{"compound": "ordered K2Zn0.5Hg0.5Cl4", "space_group": "Pm", "method": "r2SCAN", "remark": "doubtful", "hole mass (harmonic mean over directions) [m_e]": 1.395}
{"compound": "NaBCl4", "space_group": "Cmcm", "method": "PBE+D3(BJ)", "hole mass (harmonic mean over directions) [m_e]": 2.612}
{"compound": "hexagonal diamond Si", "space_group": "P63/mmc", "system": "+3% biaxial strain in the (0001) plane", "expt.": "unstrained Si (Fd-3m): hole mass = 0.54 m_e", "method": "PBEsol", "remark": "doubtful: the gap is so narrow that the bands may be inverted", "hole mass (harmonic mean over directions) [m_e]": 0.245}
{"compound": "Na2HCl", "space_group": "R-3m", "method": "PBEsol+D3(BJ)", "hole mass (harmonic mean over directions) [m_e]": 1.924, "shear modulus (Hill average) [GPa]": 16.63, "Young's modulus (Hill average) [GPa]": 41.26, "elastic constant C11 [GPa]": 44.82, "elastic constant C12 [GPa]": 17.43}
{"compound": "ZnTeO4", "space_group": "Pnma", "method": "PBE", "hole mass (harmonic mean over directions) [m_e]": 2.119}
{"compound": "ZrTi3O8", "space_group": "Cm", "system": "-1% biaxial strain in the (100) plane", "method": "GFN1-xTB (tight binding)", "remark": "doubtful", "hole mass (harmonic mean over directions) [m_e]": 4.016}
{"compound": "alpha-Si3N4", "space_group": "P31c", "system": "-0.5% biaxial strain in the (11-20) plane", "method": "GFN1-xTB (tight binding)", "remark": "doubtful", "hole mass (harmonic mean over directions) [m_e]": 2.453}
{"compound": "tetragonal rutile SnO2", "method": "r2SCAN", "remark": "doubtful", "hole mass (harmonic mean over directions) [m_e]": 1.421}
{"compound": "AlInO3", "space_group": "R3m", "system": "-2% biaxial strain parallel to (11-20)", "method": "PBEsol", "remark": "doubtful", "hole mass (harmonic mean over directions) [m_e]": 1.580}
{"compound": "LaSbO3", "space_group": "P2_1/m", "method": "PBE", "remark": "doubtful", "hole mass (harmonic mean over directions) [m_e]": 1.941}
{"compound": "TaBiSr2O6", "space_group": "Pmm2", "system": "under 2 GPa", "method": "r2SCAN", "remark": "doubtful", "hole mass (harmonic mean over directions) [m_e]": 1.128}
{"compound": "ordered Ge0.5Si0.5O2", "space_group": "C2", "method": "LDA", "remark": "doubtful", "hole mass (harmonic mean over directions) [m_e]": 3.319}